DFT results

Calculations on a C atom (bonded to 3 H and N; one of 8 alike) of intact adsorbed Zr(NMe2)4 on dried amorphous SiO2, with strained, exposed Si and 1.4 free OH per nm² (coverage 0.69 per nm²) with PBEsol ΔSCF on r²SCAN+rVV10 geometries (remark: not checked against measurements; one small patch, and a learned potential made the glass; the surface is metastable, as it has a lower form) yield a C 1s BE shift relative to the average over 8 C atoms with 3 H and one N neighbor in free Zr(NMe2)4 molecules of 0.78 eV.
Calculations on a C atom (bonded to O and 2 C; one of 2 alike) of intact adsorbed acetylacetone (enol) on fluorine-terminated m-HfO2(001) with a bridging F density of 7.6 nm⁻² (0.95 nm⁻² coverage) with PBEsol ΔSCF on r²SCAN+rVV10 geometries (remark: not checked against measurements; one of several forms of this termination; the surface is metastable, as it has a lower form; less sure, as electrons probably drifted into a level that the hole pulls down) yield a core-level C 1s binding-energy shift relative to C bonded to O and 2 C in gaseous Hacac, C-O 1.25 Å, C-C 1.43 to 1.50 Å of 0.56 eV.
With r²SCAN ΔSCF on r²SCAN+rVV10 geometries, we obtain for a C atom (in C6H16NSi; bonded to 3 H and C; one of 4 alike) of reacted SiH3(NiPr2) (split into C6H16NSi (on O) and H (on Mo)) on Mo(110)-(2×1) with 0.5 ML of O in threefold hollow sites (0.89 nm⁻² coverage) (remark: not checked against measurements; other products may be lower; the hole is probably overscreened in this small cell) a C 1s binding energy shift with respect to C bound to 3 H and another C in gaseous SiH3(NiPr2) (adsorbate-free surface's work function added) of 0.13 eV.
Calculations on a C atom (bonded to 1 C at 1.58 Å and 3 Si at 1.91 to 1.93 Å; bonded to the added C; 2.1 Å into the 4H-SiC from the interface) at C on Si's site (charge 0; 0.9 Å into the 4H-SiC from the interface) in a stack of nitrided SiO2 layer on (11-20)-oriented 4H-SiC with HSE06 ΔSCF (remark: atoms' shifts narrowly missed their lab check; one small model of the interface) yield a C 1s CLS vs. the mean BE inside defect-free 4H-SiC of 0.62 eV.